gas-phase silylation reaction IrCl3 + SiH2Cl2 → Ir(SiHCl2)Cl2 + HCl; ωB97X-D3(BJ); reaction entropy at 298 K and 1 bar -20.9 J/(mol K); zero-point contribution to the reaction enthalpy -4.3 kJ/mol
gas-phase ligand-exchange reaction CuCl + Ga(CH3)3 → Cu(CH3) + Ga(CH3)2Cl; ωB97X-D3(BJ); reaction entropy at 298 K and 1 bar 1.8 J/(mol K); zero-point contribution to the reaction enthalpy 0.7 kJ/mol
gas-phase ligand-exchange reaction MoH3Cl2 + BH3 → MoH4Cl + BH2Cl; ωB97X-D3(BJ); reaction entropy at 298 K and 1 bar 14.4 J/(mol K); zero-point contribution to the reaction enthalpy 0.0 kJ/mol
the gas-phase ligand exchange MoI4 + SiH(CH3)3 → MoHI3 + SiI(CH3)3; ωB97X-D3(BJ); reaction entropy at 298 K and 1 bar 23.1 J/(mol K); zero-point contribution to the reaction enthalpy -2.8 kJ/mol